Computed values

LAK on r2SCAN geometries gives the 6 Zn atoms in amorphous In-Ga-Zn oxide (In:Ga:Zn = 10:1:1) (defect-free, quenched sample 5) (remark: such values missed their lab check; a learned potential made the glass) a mean abs(C_Q) of Zn-67 over all sites of 20.7 MHz, a mean abs(C_Q) of ⁶⁷Zn (3 sites, Zn–O CN = 4) of 21.1 MHz and a mean abs(C_Q) of ⁶⁷Zn (3 sites, Zn–O CN = 5) of 20.2 MHz.
HSE06 on r2SCAN geometries gives an amorphous oxide with a metal composition of In:Ga:Zn = 2:1:1 (defects: none) (remark: such values missed their lab check; a learned potential made the glass) a maximum mean magnitude of the ⁶⁷Zn nuclear quadrupole coupling constant C_Q over 8 quenched samples of 26.8 MHz, a 1σ sample-to-sample spread in the mean absolute ⁶⁷Zn quadrupolar coupling constant C_Q across 8 quenched samples of 2.2 MHz, a mean size of the quadrupole coupling C_Q of ⁷¹Ga, mean over 8 quenched samples of 16.7 MHz, a gallium-71 mean absolute C_Q (min of 8 quenched samples) of 14.4 MHz, a gallium-71 mean absolute C_Q (max of 8 quenched samples) of 18.2 MHz and a 1σ sample-to-sample spread in the mean absolute ⁷¹Ga quadrupolar coupling constant C_Q across 8 quenched samples of 1.2 MHz.
HSE06 on r2SCAN geometries predicts that amorphous In-Ga-Zn oxide (In:Ga:Zn = 1:4:1) (defect-free) (remark: such values missed their lab check; a learned potential made the glass) has a maximum mean magnitude of the ⁶⁷Zn nuclear quadrupole coupling constant C_Q over 8 quenched samples of 26.8 MHz, a 1σ sample-to-sample spread in the mean absolute ⁶⁷Zn quadrupolar coupling constant C_Q across 8 quenched samples of 2.3 MHz, a mean size of the quadrupole coupling C_Q of ⁷¹Ga, mean over 8 quenched samples of 16.8 MHz, a gallium-71 mean absolute C_Q (min of 8 quenched samples) of 16.4 MHz, a gallium-71 mean absolute C_Q (max of 8 quenched samples) of 18.0 MHz and a 1σ sample-to-sample spread in the mean absolute ⁷¹Ga quadrupolar coupling constant C_Q across 8 quenched samples of 0.5 MHz.
r²SCAN predicts that amorphous gallium-zinc oxide (1:2 Ga:Zn) (defects: none) (remark: such values missed their lab check; a learned potential made the glass) has a maximum mean magnitude of the ⁶⁷Zn nuclear quadrupole coupling constant C_Q over 7 quenched samples of 25.9 MHz, a 1σ sample-to-sample spread in the mean absolute ⁶⁷Zn quadrupolar coupling constant C_Q across 7 quenched samples of 2.0 MHz, a mean size of the quadrupole coupling C_Q of ⁷¹Ga, mean over 7 quenched samples of 15.2 MHz, a gallium-71 mean absolute C_Q (min of 7 quenched samples) of 14.0 MHz, a gallium-71 mean absolute C_Q (max of 7 quenched samples) of 16.8 MHz and a 1σ sample-to-sample spread in the mean absolute ⁷¹Ga quadrupolar coupling constant C_Q across 7 quenched samples of 1.0 MHz.
r2SCAN with semicore states predicts that the 48 Zn atoms in amorphous indium-zinc oxide (1:2 In:Zn) (defect-free, melt-quenched sample 3) (remark: such values missed their lab check; a learned potential made the glass) has a mean abs(C_Q) of Zn-67 over all sites of 20.8 MHz, a mean abs(C_Q) of ⁶⁷Zn (39 sites, Zn–O CN = 4) of 21.3 MHz and a mean abs(C_Q) of ⁶⁷Zn (8 sites, Zn–O CN = 5) of 19.3 MHz.